Calculated properties

PBEsol predicts that the surface step with line direction [1-10] on the (110) plane of cubic nickel monoaluminide (NiAl) [Pm-3m] (stepped (2 2 -1) surface, terraces 5.7 Å across, non-reconstructed one-layer step, edge termination of second-lowest PBEsol formation energy with chemical potentials halfway between their limits, most undercoordinated atom Ni (7 neighbors), depleted in Al by 0.5 atoms per repeat length relative to bulk and terraces) has a step relaxation energy per period (unrelaxed minus relaxed) of 200 meV, a number of missing neighbors within 2.98 Å per step period, in excess of those of the terraces of 4, a repeat distance along the step of 4.05 Å and a height of the surface step of 2.02 Å.
r2SCAN gives a free-standing 0.8 nm diameter [110] nanowire of RuAl [Pm-3m] (16 atoms per repeat, as Al8Ru8, 300 K, current along the wire) (remark: not checked against measurements; magnetic here, unlike the bulk, perhaps spuriously) a ballistic conductance Gb of 5.42 G₀, a conductance per unit cross-section in the ballistic limit of 0.833 ×10¹⁵ S/m², an area-normalized ballistic conductance relative to bulk of 0.612, a fraction of bulk conductivity at the same constant scattering time of 0.541 and a relative contribution of the majority spin channel to the total ballistic conductance of 54 %.
r²SCAN+rVV10 predicts that one N2 molecule in a-BN with sp² hybridization (most favorable site in one cell, center to nearest glass atom 3.23 Å before insertion, shortest contact after insertion 3.07 Å for N–B, no thermal motion) (remark: the glass is a bond-switching model; for the intact gas, which may also react with the glass) has a highest harmonic vibrational wavenumber of the guest in the rigid glass of 2480 cm⁻¹, a 2nd largest harmonic wavenumber of the guest species with the host immobilized of 110 cm⁻¹, a 3rd highest harmonic normal-mode frequency of the gas species with the glass network fixed of 100 cm⁻¹, a 4th highest harmonic vibrational wavenumber of the guest in the rigid glass of 80 cm⁻¹, a 5th highest harmonic vibrational wavenumber of the guest in the rigid glass of 50 cm⁻¹ and a 6th highest harmonic vibrational wavenumber of the guest in the rigid glass of 40 cm⁻¹.
harmonic transition-state theory on RPBE//rev-vdW-DF2 predicts that the loss of one H atom from adsorbed CH3C(CH)CH3 to the W(110) surface, leaving CH3C(C)CH3* and H* has a 200 °C forward rate constant, log10(k/s⁻¹) of 10.9, a 300 °C forward rate constant, log10(k/s⁻¹) of 11.4, a 400 °C forward rate constant, log10(k/s⁻¹) of 11.7 and a base-10 logarithm of the per-site reverse rate constant in s⁻¹ at 300 °C and unit coverages of 4.9.
r²SCAN+rVV10 gives an Ti monomer on Ti(0001) (non-reacted adsorption configuration) (remark: this method missed its lab check; the slab's magnetism may be an artefact) an energy released on adsorbing a free atom from vacuum (positive if exothermic) of 4.20 eV.
optB88-vdW//rev-vdW-DF2 gives SiF(CH3)3* → SiF(CH3)2* + CH3* on Ir(111) (remark: not checked against measurements) a ΔE of reaction with adsorbates at infinite separation of -0.81 eV.
detailed balance with unit sticking on r²SCAN+rVV10//rev-vdW-DF2 gives Mo(CO)6 adsorbed on the Mo (111) facet (remark: the same calculation in rev-vdW-DF2 missed its lab check on binding energies) a log10 of the rate constant for desorption in s⁻¹ at 200 °C of -33.7, a log10 of the rate constant for desorption in s⁻¹ at 300 °C of -24.3 and a log10 of the rate constant for desorption in s⁻¹ at 400 °C of -17.7.
ωB97M-V/SMD//B3LYP-D4 with no outer waters gives aqueous [Zn(C2H4NO2)2(H2O)2] (octahedral, singlet, ligand bound by 2 amine N and 2 carboxyl O; ligand, in any protonation state: glycinate) a Zn partial atomic charge (IAO) of 1.53 e, a mean intrinsic atomic orbital charge per glycinate ligand of -0.82 e, an average IAO charge per water ligand of 0.05 e and an IAO charge on the most positive H of 0.427 e.
optB88-vdW//rev-vdW-DF2 gives the reaction NH2N* → NHN* + H* on Mo/N-terminated β-Mo2N(001) (remark: not checked against measurements) a ΔE of reaction with adsorbates at infinite separation of -0.67 eV.
LAK gives tetragonal BaAuSn3 [I4mm] (at the r2SCAN equilibrium geometry) a (ρ₀λ)_a, constant mean free path of 19.4 ×10⁻¹⁶ Ω m², a ρ₀λ product along c (constant mean free path approximation) of 84.3 ×10⁻¹⁶ Ω m² and a ρ·λ (constant-MFP model, with ρ taken as 3/Tr σ) of 26.1 ×10⁻¹⁶ Ω m².
a collision-limit estimate on PBE0-D3(BJ) gives the gas-phase reaction ZnCl(dmae) → ZnCl + dmae (dmae: 2-dimethylaminoethoxo) (remark: not checked against measurements) a log10 of an upper bound on the high-pressure rate constant in s⁻¹ at 200 °C of -22.9, a log10 of an upper bound on the high-pressure rate constant in s⁻¹ at 300 °C of -15.5 and a log10 of an upper bound on the high-pressure rate constant in s⁻¹ at 400 °C of -10.4.
LAK on r²SCAN geometries gives an O atom (bonded to 2 In and 1 Ga at 1.85 to 2.13 Å) in amorphous In-Ga-Zn-O (In:Ga:Zn = 2:1:1) (defect-free, melt-quenched sample 2) (remark: such values missed their lab check; a learned potential made the glass) a ¹⁷O QCC (C_Q) of 3.36 MHz.